First-principles data

| Compound | Case | Functional | Remark | Result |
|---|---|---|---|---|
| O interstitial near the amorphous SiO2/amorphous InGaZnO4 interface | 6.2 Å into the amorphous InGaZnO4 from interface 2, bonded to 1 In + 1 O + 1 Zn at charge +2, bonded to 2 Ga + 1 In + 1 Zn at charge -2 | HSE06 | one site in one model; this method missed its lab check | isotropic O-17 hyperfine coupling constant of the atom with the largest spin density, charge state -1 -41.9 MHz |
| an O vacancy with added 2 F near the interface of amorphous Al2O3 on amorphous InGaZn4O7 | 0.2 Å into the amorphous Al2O3 from interface 1 | HSE06 | one site in one model; this method missed its lab check | isotropic O-17 hyperfine coupling constant of the atom with the largest spin density, charge state +1 -49.2 MHz |